When GdCuMnGe2 (I-4m2) ((100)-plane biaxial strain: -2.4%) is calculated with PBEsol+U, the net moment is 2.04 μB/atom. When PbCd3Se4 (Cm) is calculated with HSE, the volume is 29.9 Å³/atom. We ran GGA-PBEsol on Ga3PAsSb (Cm) and found that its longitudinal speed of sound in a polycrystal is 4.859 km/s, its transverse speed of sound in a polycrystal is 2.826 km/s and its elastic Debye temperature is 325.6 K. When Mg2Sc6Fe3Co (I4mm) is calculated with GGA-PBEsol, the volume is 17.3 Å³/atom. When calcium nitride (Ca3N2) (C2/m) is calculated with r²SCAN, the lowest optical phonon at the zone centre (negative if imaginary) is 80.76 cm⁻¹. When Heusler HfCo2Ga (uniaxial strain ε = -2% along [111]) is calculated with MACE-MPA-0 (machine-learned potential), the energy relative to the unstrained cell is 5.313 meV/atom and the uniaxial stress, positive in tension is -6.486 GPa. We ran HLE17 on CdZn5S3Se3 (P3m1) and found that its hole mass (harmonic mean over directions) is 0.526 m_e. When ZrV3Ru4 (Im-3m) is calculated with GGA-PBEsol, the energy of formation is -0.24 eV/atom. When Cd6BeS7 (R3m) is calculated with PET-MAD-S 1.6 (machine-learned potential), the lowest optical phonon at the zone centre (negative if imaginary) is 22.40 cm⁻¹. We ran SevenNet-l3i5 (machine-learned potential) on Y4ZrCu (P4/mmm) and found that its elastic constant C44 is 19.50 GPa, its Poisson's ratio (Hill average) is 0.360, its longitudinal speed of sound in a polycrystal is 3.900 km/s, its transverse speed of sound in a polycrystal is 1.823 km/s and its elastic Debye temperature is 203.3 K. We ran r²SCAN on CaCoF6 (R-3m) (in the BaCoF6 lattice) and found that its lowest optical phonon at the zone centre (negative if imaginary) is -145.7 cm⁻¹. We ran r²SCAN on Sn2CGe (P63mc) (-2.4% biaxial strain in the (10-10) plane) and found that its density of states within about 0.2 eV of the Fermi level is 0.147 states/eV per atom, its energy relative to the unstrained cell is 13.16 meV/atom and its mean in-plane stress, positive in tension is -4.128 GPa. When CuAl (Pm-3m) ((001)-plane biaxial strain: +0.8%) is calculated with GGA-PBEsol, the density of states within about 0.2 eV of the Fermi level is 0.310 states/eV per atom and the mean Fermi velocity is 8.833 10⁵ m/s. We ran r2SCAN+D3(BJ) on α-As2Te3 (C2/m) (-1.5% uniaxial strain along [001]) and found that its longest distance from Te to its first shell of neighbours is 3.242 Å and its mean transverse strain is 0.327 %. When Sc2TiGaC (P4/mmm) is calculated with MACE-MPA-0 (machine-learned potential), the shear modulus (Hill average) is 85.26 GPa, the Young's modulus (Hill average) is 202.3 GPa, the elastic constant C11 is 208.0 GPa, the elastic constant C12 is 41.54 GPa, the elastic constant C13 is 55.43 GPa and the elastic constant C33 is 253.4 GPa. When SnPt2S4Se2 (P3m1) (uniaxial ε_[1-100] = +3%, ε_⊥ = 0) is calculated with HSE06+D3(BJ) (remark: without LO-TO splitting), the top optical phonon is 347 cm-1. We ran rVV10 on BiS2 (P-1) (on the lattice of BiSe2) and found that its calculated smallest direct gap is 0.726 eV. When β-zirconium monosilicide (Cmcm) is calculated with PET-MAD-S 1.6 (machine-learned potential) (remark: without LO-TO splitting), the top optical phonon is 390 cm-1. When AuInPd (F-43m) is calculated with GGA-PBEsol, the density of states within about 0.4 eV of the Fermi level is 0.449 states/eV per atom and the highest zone-centre vibration of the computed cell is 173.2 cm⁻¹. We ran r²SCAN on niobium indium carbide (Nb2InC) (R3m) and found that its density of states within about 0.4 eV of the Fermi level is 0.381 states/eV per atom. When platinum digermanide (PtGe2) (Fm-3m) is calculated with TM, the energy of formation is -0.31 eV/atom. When BaFe2PAs (I4mm) is calculated with r²SCAN, the volume is 18.6 Å³/atom. We ran SevenNet-0 (machine-learned potential) on Cu5Pb (R32) and found that its volume is 14.5 Å³/atom. We ran r2SCAN+D4 on Cs2Be2Br3Cl3 (P1) and found that its mean electron mass is 0.39 m_e. We ran TM on Hf2RuAu (Fm-3m) and found that its density of states within about 0.2 eV of the Fermi level is 0.768 states/eV per atom and its mean Fermi velocity is 4.856 10⁵ m/s. When Na3ScCl6 (R-3) is calculated with M06-2X, the calculated band gap is 8.74 eV. We ran HSE on Fr2MnI2Cl4 (I4/mmm) ((001)-plane biaxial strain: -0.5%) and found that its largest spin moment on one atom is 3.487 μB, its energy relative to the unstrained cell is 2.130 meV/atom and its mean in-plane stress, positive in tension is 0.381 GPa. We ran GGA-PBEsol on Cu2GeS2Se (Imm2) ((001)-plane biaxial strain: -1%) and found that its calculated band gap is 0.00 eV. We ran PET-OMAD-S (machine-learned potential) on In3Ga2AsSb4 (R3m) (uniaxial strain ε = -0.75% along [0001]) (remark: without LO-TO splitting) and found that its top optical phonon is 239 cm-1. When InSn (P4/mmm) is calculated with GGA-PBEsol, the volume is 26.1 Å³/atom. When AgMg2GaS4 (I-42m) is calculated with DD-RSH-CAM, the calculated band gap is 4.02 eV. We ran OFR2 on PbTiAlSnO6 (Pm) and found that its density of states within about 0.4 eV of the Fermi level is 0.208 states/eV per atom.